Calculated properties

Q: What does HISS give for an O vacancy with added 2 H near the interface of amorphous HfO<sub>2</sub> on amorphous SiO<sub>2</sub> (model 2) (0.3 Å into the a-HfO<sub>2</sub> from interface 1) (remark: one site in one model; the passivant doesn't stay bonded at the defect; includes a wider rearrangement of the stack; an unsure charge correction; its depth differs with its charge; the same calculation in HSE06 missed its lab check)?
A: The Fermi level above the amorphous HfO<sub>2</sub> VBM at which charge states +4 and +2 have equal formation energy is 3.28 eV.